When the band of the C-C stretch of CH3 bonded to C (mixed with the rock of CH3 bonded to C; the higher in wavenumber of 2 such; 2 modes per cell) at the reacting site after the step O-H* + O-Hf(NEtMe)3* → (O)2Hf(NEtMe)2* + HNEtMe (earlier: Hf(NEtMe)4 binds at O-H and loses NEtMe as HNEtMe) on amorphous SiO2 with 4.1 OH/nm² (slab model with a cell area of 1.5 nm²) is calculated with GGA-PBEsol (remark: one small patch, and a learned potential made the glass; the product may have lower forms), the bond length averaged over the stretching bonds is 1.522 Å.
When the band of the O-H stretch of weakly hydrogen-bonded OH bonded to Ga and W (one mode per cell) at the reacting site before the step O-H* + O-WF5* → (O)2WF4* + HF (earlier: WF6 binds at O-H and loses F as HF) on amorphous InGaZnO4 with 6.9 OH per nm² (1.2 nm² cell) is calculated with r²SCAN+rVV10 (remark: one small patch, and a learned potential made the glass), the bond length averaged over the stretching bonds is 0.971 Å, the longitudinal interatomic force constant (Cartesian IFC) of the bond is 45.3 eV/Å² and the d(H···O) is 2.26 Å.
We ran GGA-PBEsol on the band of the antisymmetric N-H stretch of weakly hydrogen-bonded NH2 bonded to Si (the higher in wavenumber of 2 such; one mode per cell) at the reacting site after the step N-H* + HfI4 → N-HfI3* + HI on β-Si3N4(0001) covered with NH2 (6.0 nm⁻²) and NH (6.0 nm⁻²) (slab model with a cell area of 1.5 nm²) (remark: the product may have lower forms) and found that its bond length averaged over the stretching bonds is 1.020 Å.
We ran r²SCAN+rVV10 on the band of the Ge-O stretch of O bonded to Ge and Hf (mixed with the Hf-O stretch of O bonded to Ge and Hf; the lower in wavenumber of 2 such; one mode per cell) at the reacting site after the step O-H* + Hf(NMe2)4 → O-Hf(NMe2)3* + HNMe2 on OH/H-terminated Ge(100)-(2×1) (one of each per dimer, all OH on the same side of the dimer row) (slab model with a cell area of 1.3 nm²) (remark: the product may have lower forms) and found that its bond length averaged over the stretching bonds is 1.773 Å, its longitudinal interatomic force constant (Cartesian IFC) of the bond is 19.3 eV/Å² and its relative contribution of the named vibration to the band is 32 %.
We ran r²SCAN+rVV10 on the band of the C-O stretch of CO bonded to Ru (mixed with the C-O stretch of CO bonded to Al; the higher in wavenumber of 2 such; one mode per cell) at the reacting site after the step Ru(dmbd)(CO)3 → Ru(dmbd)(CO)2* + CO* (dmbd = 2,3-dimethylbutadiene) on bare (111)-oriented Al (slab model with a cell area of 1.1 nm²) (remark: the product may have lower forms) and found that its bond length averaged over the stretching bonds is 1.157 Å, its longitudinal interatomic force constant (Cartesian IFC) of the bond is 93.7 eV/Å² and its relative contribution of the named vibration to the band is 51 %.
When the band of the O-H stretch of hydrogen-bonded OH bonded to two Hf (the lower in wavenumber of 2 such; one mode per cell) at the reacting site after the step O-H* + O-Hf(OH)3* → (O)2Hf(OH)2* + H2O (earlier: HfCl4 binds at O-H and loses Cl as HCl, then H2O replaces the grafted group's Cl with OH, releasing HCl (three times)) on OH-covered monoclinic HfO2(-111) (2.3 terminal OH nm⁻², 2.3 bridging OH nm⁻²) (slab model with a cell area of 1.3 nm²) is calculated with GGA-PBEsol (remark: the product may have lower forms), the bond length averaged over the stretching bonds is 1.031 Å.
When the band of the C-O stretch of CO bonded to Ru (mixed with the C-O stretch of CO bonded to W; one mode per cell) at the reacting site after the step W(CO)6 → W(CO)5* + CO* on bare (0001)-oriented Ru (slab model with a cell area of 1.0 nm²) is calculated with rev-vdW-DF2 (remark: the product may have lower forms), the bond length averaged over the stretching bonds is 1.161 Å.
When the band of the Si-O stretch of O bonded to Mo and Si (mixed with the Mo-O stretch of O bonded to Mo and Si; one mode per cell) at the reacting site before the step O-H* + O-MoO2Cl* → (O)2MoO2* + HCl (earlier: MoO2Cl2 binds at O-H and loses Cl as HCl) on OH/H-terminated Si(100)-(2×1) (one of each per dimer, all OH on the same side of the dimer row) (slab model with a cell area of 1.2 nm²) is calculated with GGA-PBEsol (remark: another conformer than in r2SCAN+rVV10), the bond length averaged over the stretching bonds is 1.697 Å.
When the band of the C-C stretch of CH bonded to two C and Ru (the lower in wavenumber of 2 such; 2 modes per cell) at the reacting site after the step RuCp2 → C10H9Ru* + H* (RuCp2 dissociates at a C-H bond of a ring) on Ir(111) with 0.25 ML of O in fcc hollows, (2×2) (slab model with a cell area of 1.0 nm²) is calculated with r²SCAN+rVV10 (remark: the product may have lower forms), the bond length averaged over the stretching bonds is 1.430 Å, the longitudinal interatomic force constant (Cartesian IFC) of the bond is 27.3 eV/Å² and the relative contribution of the named vibration to the band is 78 %.
We ran GGA-PBEsol on the band of the symmetric Al-F stretch of F bonded to two Al (mixed with the skeletal bend at Al bonded to three F and three O; one mode per cell) on fluorinated α-Al2O3(0001), with 15.3 bridging F per nm² (slab model with a cell area of 1.4 nm²) and found that its bond length averaged over the stretching bonds is 1.788 Å.
We ran r²SCAN+rVV10 on the band of the Mo-C stretch of CH3 bonded to Mo and Si (mixed with the skeletal bend at Si bonded to three C and three Mo; one mode per cell) at the reacting site before the step F* + SiMe3* → SiMe3F (earlier: SiMe3F dissociates at its bond to F) on bare Mo(110) (1.1 nm² cell) and found that its bond length averaged over the stretching bonds is 2.627 Å, its longitudinal interatomic force constant (Cartesian IFC) of the bond is 1.5 eV/Å² and its relative contribution of the named vibration to the band is 37 %.